Computed values

When an O atom (bonded to 2 In and 1 Ga at 1.85 to 2.14 Å) in a-InGaZnO (In:Ga:Zn = 1:4:1) (pristine, quenched model 5) is calculated with HSE06 on r2SCAN geometries (remark: such values missed their lab check; a learned potential made the glass; the sign means little, as η is near 1), the quadrupole coupling C_Q of ¹⁷O is 5.53 MHz.
We ran LAK on r2SCAN geometries on an O atom (bonded to 3 In and 1 Ga; to 2 In and 1 Ga without the defect; 2.74 Å from the defect) at an O vacancy holding two H (charge 0; as two H on metals; the missing O was bonded to 3 Ga; nearest metals Ga at 1.6 Å, Ga at 2.1 Å, Ga at 2.4 Å, In at 3.3 Å and Ga at 3.4 Å) in amorphous oxide of In and Ga in the atomic ratio 1:1 (remark: such values missed their lab check; a learned potential made the glass; includes a lasting rearrangement of the glass) and found that its quadrupole coupling C_Q of ¹⁷O is 2.79 MHz.
When an O atom (bonded to 1 In and 3 Zn; 3.92 Å from the defect) at interstitial H (charge +1; as a hydroxyl; nearest metals Zn at 2.3 Å, Ga at 2.5 Å, Ga at 2.6 Å, In at 2.6 Å and In at 2.9 Å) in a-InGaZnO (In:Ga:Zn = 2:1:3) is calculated with HSE06 on r2SCAN geometries (remark: such values missed their lab check; a learned potential made the glass), the quadrupole coupling C_Q of ¹⁷O is 1.08 MHz.
We ran DFT (r2SCAN) on an O atom (bonded to 3 Ga; 2.30 Å from the defect) at interstitial H (charge +1; as a hydroxyl; nearest metals Ga at 2.3 Å, Ga at 2.3 Å, Ga at 2.5 Å, Ga at 3.3 Å and Ga at 3.3 Å) in amorphous oxide of Ga and Zn in the atomic ratio 5:1 (remark: such values missed their lab check; a learned potential made the glass) and found that its quadrupole coupling C_Q of ¹⁷O is 5.11 MHz and its field-gradient asymmetry η is 0.39.
We ran DFT (r2SCAN) on an O atom (bonded to 1 In and 3 Zn; 3.05 Å from the defect) at interstitial H (charge +1; as a hydroxyl; nearest metals Zn at 2.3 Å, Ga at 2.5 Å, Zn at 2.5 Å, In at 2.7 Å and Ga at 2.9 Å) in a-InGaZnO (In:Ga:Zn = 2:1:2) (remark: such values missed their lab check; a learned potential made the glass) and found that its quadrupole coupling C_Q of ¹⁷O is 2.90 MHz and its field-gradient asymmetry η is 0.37.
When an O atom (bonded to 1 In and 2 Ga at 1.84 to 2.07 Å) in a-InGaZnO (In:Ga:Zn = 2:3:1) (pristine, quenched model 6) is calculated with DFT (r2SCAN) (remark: such values missed their lab check; a learned potential made the glass), the quadrupole coupling C_Q of ¹⁷O is 5.38 MHz and the field-gradient asymmetry η is 0.32.
We ran LAK on r2SCAN geometries on an O atom (bonded to 2 In and 2 Zn; 3.75 Å from the defect) at an O vacancy holding one H (charge -1; as H on metal; the missing O was bonded to 2 In and 2 Zn; nearest metals Zn at 1.8 Å, In at 1.8 Å, Zn at 2.3 Å, In at 2.3 Å and Zn at 3.3 Å) in amorphous oxide of In and Zn in the atomic ratio 2:1 (remark: such values missed their lab check; a learned potential made the glass; the structure isn't a minimum in HSE06; it may ionize in a larger cell; metals trap two of the electrons, and in HSE06 such forms are almost never as stable as charge +1) and found that its quadrupole coupling C_Q of ¹⁷O is 2.39 MHz.
When an O atom (bonded to 1 In and 3 Ga; to 3 Ga without the defect; 2.76 Å from the defect) at interstitial H (charge -1; as a hydroxyl; nearest metals In at 2.5 Å, Ga at 2.6 Å, Ga at 2.6 Å, In at 3.0 Å and Ga at 3.2 Å) in amorphous oxide of In and Ga in the atomic ratio 1:5 is calculated with DFT (r2SCAN) (remark: such values missed their lab check; a learned potential made the glass; metals trap two of the electrons, and in HSE06 such forms are almost never as stable as charge +1), the quadrupole coupling C_Q of ¹⁷O is -3.37 MHz and the field-gradient asymmetry η is 0.60.
When an O atom (bonded to 4 In; to 3 In without the defect; 3.28 Å from the defect) at an O vacancy (charge 0; the missing O was bonded to 4 In; nearest metals In at 1.8 Å, In at 2.1 Å, In at 2.2 Å, In at 2.8 Å and In at 3.5 Å) in a-InGaZnO (In:Ga:Zn = 4:1:1) is calculated with HSE06 on r2SCAN geometries (remark: such values missed their lab check; a learned potential made the glass; includes a lasting rearrangement of the glass), the quadrupole coupling C_Q of ¹⁷O is -2.32 MHz.
We ran DFT (r2SCAN) on an O atom (bonded to 3 Zn; 3.00 Å from the defect) at an O vacancy with one H 3.7 Å away (charge -1; as H on metal; the missing O was bonded to 1 In and 2 Zn; the metals nearest to the vacant site are In at 1.7 Å, Zn at 1.8 Å, Zn at 1.9 Å, Zn at 2.5 Å and Zn at 3.2 Å) in underdense amorphous InGaZnO4 of density 5.24 g/cm³ (remark: such values missed their lab check; a learned potential made the glass; metals trap two of the electrons, and in HSE06 such forms are almost never as stable as charge +1) and found that its quadrupole coupling C_Q of ¹⁷O is 3.98 MHz and its field-gradient asymmetry η is 0.31.
When an O atom (bonded to 2 Ga and 1 Zn at 1.83 to 2.00 Å) in amorphous oxide of Ga and Zn in the atomic ratio 2:1 (pristine, quenched model 5) is calculated with HSE06 on r2SCAN geometries (remark: such values missed their lab check; a learned potential made the glass), the quadrupole coupling C_Q of ¹⁷O is 5.27 MHz.
When an O atom (bonded to 1 In and 2 Zn; 3.03 Å from the defect) at interstitial H (charge -1; as a hydroxyl; nearest metals Zn at 2.5 Å, Zn at 2.6 Å, Zn at 2.6 Å, In at 2.7 Å and In at 2.7 Å) in amorphous oxide of In and Zn in the atomic ratio 1:2 is calculated with HSE06 on r2SCAN geometries (remark: such values missed their lab check; a learned potential made the glass; it may ionize in a larger cell; metals trap two of the electrons, and in HSE06 such forms are almost never as stable as charge +1; includes a lasting rearrangement of the glass), the quadrupole coupling C_Q of ¹⁷O is 3.71 MHz.